First-principles data

Within MS2, tetragonal CsBr2 (110) (I4/mmm) (thickness t = 13.8 Å) is found to have an E_vac − E_VBM of 5.8 eV.
monoclinic LaTeO4F (010) (C2/m) (thickness t = 7.6 Å) was studied in HISS, where its E_vac − E_VBM equals 9.3 eV.
Within DFT-LDA, a 2D sheet of ordered In0.5Ga0.5Cl3 is found to have an E_vac − E_VBM of 8.1 eV.
Within DFT (PBEsol), a slab model of the (100) surface of Fr2SnI4 (~9 Å thick, indexed on the ordered crystal's axes) is found to have an E_vac − E_VBM of 4.6 eV.
Within rVV10, a 2D sheet of monoclinic Sn2O3 (C2/m) (2L) is found to have an E_vac − E_VBM of 5.3 eV.
Within vdW-DF, the (10-10) surface of MgCuAs (P63mc) (7.1 Å film) is found to have an E_vac − E_VBM of 4.4 eV.
Within rVV10, neutral antisite S on the Se sublattice (next to 2 Hf and 1 Zr) in a sheet of Hf2ZrS2Se4 (27 atoms per supercell) is found to have an E_vac − E_VBM of 5.9 eV.
Within DFT (PBEsol), monoclinic BiGaO3 (001) (P21/c) (thickness t = 3.8 Å) is found to have an E_vac − E_VBM of 6.0 eV.
Within HSEsol, monoclinic ordered Mg0.25Cd0.75S0.25Se0.75 (010) (Cm) (thickness t = 6.4 Å) is found to have an E_vac − E_VBM of 6.5 eV.
Within DFT (PBEsol), the (100) surface of LiCl2 (P-1) (17.5 Å film) is found to have an E_vac − E_VBM of 6.9 eV.
A sheet of PtSnMoS6 (P312) (2 layers) was studied in HSE12s (remark: doubtful: the cells may differ in a second way, such as a distortion that only some of them made, so their differences needn't come from the stated change), where its E_vac − E_VBM equals 5.9 eV.
Within rVV10, a 2D sheet of monoclinic Ga6Te3SeS2 (Cm) (2L) (remark: doubtful) is found to have an E_vac − E_VBM of 5.2 eV.
tetragonal Ga2GeS (110) (I-42d) (thickness t = 15.8 Å) was studied in HSE06 hybrid DFT, where its E_vac − E_VBM equals 5.3 eV.
The (110) surface of SrWO4 (Cmc21) (11.2 Å film) was studied in HSE06 hybrid DFT (remark: doubtful: the cells may differ in a second way, such as a distortion that only some of them made, so their differences needn't come from the stated change), where its E_vac − E_VBM equals 7.1 eV.
The (010) surface of Cd3S2Te (Fdd2) (19.2 Å film) was studied in r2SCAN meta-GGA, where its E_vac − E_VBM equals 5.9 eV.
Within HSE06 hybrid DFT, the (11-20) surface of BaTlAs (P3m1) (6.9 Å film) is found to have an E_vac − E_VBM of 3.5 eV.